DFT results

formula, case, theory, remark, result
the gas-phase reaction [Cd(NMe2)2]2 → 2 Cd(NMe2)2, -, ωB97M(2)//PBE0-D3(BJ), not checked against measurements, 298 K dissociation enthalpy 137.8 kJ/mol
perovskite NaTaO3, "(001) film at -3% biaxial strain, space group Pna21, pseudocubic axes a ≤ b, single domain at 0 K and fixed strain", DFT (PBEsol), "the same calculation in r2SCAN+rVV10 missed its lab check; seems to include a switch that may be irreversible; the cell is polar, so this may be a frozen ferroelectric's response; the soft mode is very sensitive to the pseudopotentials", relative permittivity normal to the film between −1 and +1 MV/cm 280; out-of-plane ΔP at 1 MV/cm (stiffer polarity) 5.99 μC cm⁻²; volumetric energy storage density (ESD) at 1 MV/cm across the film thickness in the stiffer bias polarity 2.73 J/cm³
C_Se in free-standing monolayer 2H-WSe2 under 2% biaxial tensile strain, -, rev-vdW-DF2, -, preferred charge state when the Fermi level lies at the middle of the band gap 0.00 e
lone iridium adatom at an A step on Ir(111) whose edge has nickel in every second site, -, transition-state theory on r2SCAN+rVV10 with PBEsol's prefactor, "this method missed its lab check on barriers; the adatom is metastable, as it's lower once it enters or rearranges the surface; the slab's magnetism may be an artefact; the added element's arrangement is assumed", ledge-diffusion hop rate per path along the step bottom at 25 °C 7.8e-12 s⁻¹; ledge-diffusion hop rate per path along the step bottom at 100 °C 4.6e-07 s⁻¹; ledge-diffusion hop rate per path along the step bottom at 250 °C 0.12 s⁻¹; ledge-diffusion hop rate per path along the step bottom at 400 °C 130 s⁻¹
the gas-phase abstraction SiH(CH3)3 + OH → Si(CH3)3 + H2O, -, ωB97X-D3(BJ), -, entropy change of the reaction at 298 K and 1 bar 11.0 J/(mol K); zero-point energy correction to the reaction enthalpy 9.2 kJ/mol
tetragonal (P42/nmc) HfO2, "clamped to the polar phase's (101) plane at +1% biaxial strain, in its own lowest orientation", HSE06 on r2SCAN+rVV10 geometries, not checked against measurements, "highest occupied level relative to that of the polar Pca2_1 film, aligned at the anions -0.20 eV; conduction band minimum relative to that of the polar Pca21 film (aligned at the anions) 0.07 eV"
polar orthorhombic (Pca21) Hf0.5Zr0.5O2 with Sr on 3.12% of the cation sites and compensating vacancies on 1.56% of the O sites, "cell and ions relaxed to zero stress, single Zr16Hf15SrO63 SQS cell, single-domain state, 1 along the long axis, 3 along P measured from the fluorite phase", r2SCAN+rVV10, not checked against measurements, e33 -1.49 C/m2; e31 -1.45 C/m2; e32 -1.73 C/m2; e15 -0.24 C/m2; e24 0.61 C/m2
β-Si3N4 (0001) facet functionalized with NH2 at 6.0/nm² and NH at 6.0/nm², "Cl atom (bonded to Nb; accepting 2 H bonds from N; one of 5 alike) of intact adsorbed NbCl5, surface coverage 0.67 nm⁻²", PBEsol ΔSCF on r2SCAN+rVV10 geometries, "its lab check passed, but had no case like this; less sure, as electrons probably drifted into a level that the hole pulls down", "Cl 2p3/2 BE (vs. E_vac of the adsorbate-free surface, one-point calibration to experiment) 203.00 eV"
"InGaZnO4 (amorphous, quench rate = 270 K/ps)", "O atom (bonded to 2 In and 2 Zn at 1.97 to 2.19 Å), defect-free quenched configuration #2", LAK on r2SCAN geometries, such values missed their lab check; a learned potential made the glass, ¹⁷O quadrupole coupling constant (C_Q) -2.38 MHz
the Σ27 (115)[1-10] symmetric tilt grain boundary in bcc Mo, -, PBEsol + Landauer transport, the same calculation in r2SCAN missed its lab check, AR 0.783 fΩ m²; average reflection probability R 49.9 %; Landauer conductance per unit area 0.6374 ×10¹⁵ S/m²
polar orthorhombic (Pca21) Hf0.5Zr0.5O2 with Sc on 12.5% of the cation sites and Nb on 12.5% of the cation sites, "stress-free, one quasi-random Hf12Zr12Sc4Nb4O64 cell, uniform polarization reversal with oxygen crossing the cation planes, through Pbcm", r2SCAN+rVV10, -, volume per cation site at the transition state 32.34 Å^3; calculated band gap (at the transition state) 3.50 eV
Rh(111) clean surface, "reaction ZnEt2 → ZnEt* + Et* (dissociative adsorption), 0.99 nm² surface cell", r2SCAN+rVV10, r2SCAN+rVV10's magnetism here may be an artefact, "ΔE_ZPE of the product state, referenced to the separated reactants -0.05 eV"
P21/m AuAl(010) with one adsorbed Cl atom per cell, "160 Å² surface cell, cell with β = 92°", LAK + Boltzmann transport, the same calculation in r2SCAN missed its lab check on pure metals; a wider cell would probably scatter more, "surface diffuseness 1 − p (0 = fully specular) 0.300; surface-scattering contribution to the resistivity–thickness product per surface, thick-film limit, averaged over current directions 6.12 μΩ cm nm; dρ/d(1/t) per surface in the thick-film limit, J ∥ [100] 8.56 μΩ cm nm; added resistivity times thickness per surface of a thick film (current perpendicular to [100]) 3.70 μΩ cm nm; diffuse electron scattering cross section per defect 10.6 Å²; Δ(ρd) at 1 defect/nm², relative to the clean surface 2.16 μΩ cm nm"
gas-phase dissociative electron attachment e⁻ + CuCl(NMe3) → Cu(NMe3)⁻ (as loosely held pieces) + Cl, -, PBE0-D3(BJ)//ωB97X-D3(BJ), not checked against measurements, thermodynamic threshold energy at 0 K 4.22 eV
amorphous oxide of In and Zn in the atomic ratio 1:1, "Zn atom (bonded to 5 O; to 4 O without the defect; 3.12 Å from the defect) at an O vacancy holding one H (charge -1; as H on metal; the missing O was bonded to 3 In and 1 Zn; nearest metals In at 1.7 Å, In at 2.3 Å, In at 2.5 Å, In at 2.5 Å and Zn at 3.5 Å)", r2SCAN meta-GGA, "not checked against measurements; a learned potential made the glass; it may ionize in a larger cell; metals trap two of the electrons, and in HSE06 such forms are almost never as stable as charge +1; without the cell's charged background, about 0.2 eV higher per unit of positive charge; with the core hole its sign may differ", initial-state ΔBE(Zn 1s) vs. the Zn mean in the defect-free film -0.46 eV; initial-state Zn 1s core-level binding energy shift relative to the same atom in the defect-free structure -0.32 eV
TiO2 with an amorphous structure, "one Ne atom, most favorable site in one cell, center to nearest glass atom 2.39 Å before insertion, shortest contact after insertion 2.51 Å for Ne–O", rev-vdW-DF2 on r2SCAN+rVV10 geometries, not checked against measurements; a learned potential made the glass, "binding energy of the dissolved species in the host (free gas as zero, negative if bound) 0.34 eV"